DFT results

| formula | space group | method | remark | result |
|---|---|---|---|---|
| AuPd4In | Cmmm | PBEsol | - | ΔH_f -0.3 eV atom⁻¹ |
| SrC₄O₄ | I4₁/amd | MS0 | doubtful | orientationally averaged effective hole mass (harmonic average) 3.662 m0 |